Formula & System & Theory & Remark & Stable charge state q at E_F = E_V (amorphous ZrO2) [e] & Equilibrium defect charge in the n-type limit, E_F = E_C of amorphous ZrO2 [e] \\
\hline
oxygen vacancy near the a-ZrO2/a-Al2O3 interface & site in the amorphous Al2O3 film, 3.0 Å off interface 1, CN = 3 (Al) & HISS & one site in one model; shallow levels aren't counted; a lower structure may be missing & 2 & 0.00 \\